{"compound": "unsupported (011) nanosheet comprising 8 cationic layers of m-Hf0.5Zr0.5O2 (P21/c)", "system": "Hf/Zr alternating plane by plane, after adsorption of 1 HF per side per 38 Å² cell", "method": "r2SCAN+rVV10", "remark": "not checked against measurements; sensitive to the arrangement of H; the k-mesh can miss a band edge", "χ (from bulk CBM, face with higher E_vac) [eV]": 3.36, "electron affinity χ of the lower-E_vac face, referenced to the bulk conduction band minimum [eV]": 3.30}
{"compound": "unsupported (001) nanosheet comprising 6 cationic layers of t-HfO2 (P42/nmc)", "system": "Miller indices referred to a 3.6 × 3.6 × 5.2 Å cell, 1 NH3 adsorbed per 25 Å² surface cell on each side", "method": "HSE06 on r2SCAN+rVV10 geometries", "remark": "not checked against measurements; the lowest empty level may be a vacuum state; the film left that phase as it relaxed, and what it became depends on the search; sensitive to the arrangement of H; the k-mesh can miss a band edge", "EA (average of both surfaces) [eV]": 0.63}
{"compound": "isolated TiO2(100) slab of 8 cation layers cleaved from bulk anatase (I41/amd)", "system": "2×1 cell, on both faces each of 2 O replaced by 2 Cl, 72 Å² cell", "method": "r2SCAN+rVV10", "remark": "not checked against measurements; the k-mesh can miss a band edge", "electron affinity (EA) based on the bulk conduction band edge, averaged over the top and bottom surfaces [eV]": 6.25}
{"compound": "freestanding (100) film of cubic-phase CeO2 (fluorite, space group Fm-3m) with a thickness of 6 cation layers", "system": "HF coverage of 1 per 29 Å² on each side", "method": "r2SCAN+rVV10", "remark": "not checked against measurements; sensitive to the arrangement of H; the k-mesh can miss a band edge", "electron affinity (EA) based on the bulk conduction band edge, averaged over the top and bottom surfaces [eV]": 5.44}
{"compound": "slab model of the orthorhombic Pca21 ZrO2 (001) surface (free-standing, 6 cation layers)", "system": "polar axis c, with 1 × (O²⁻ added on the positive face and O²⁻ taken off on the negative face) per 27 Å² cell, faces named by its polarization as cut", "method": "one-shot HSE06 on r2SCAN+rVV10 orbitals and geometries", "remark": "not checked against measurements; the film left that phase as it relaxed, and what it became depends on the search; the k-mesh can miss a band edge", "χ (P⁺ surface) [eV]": 2.92}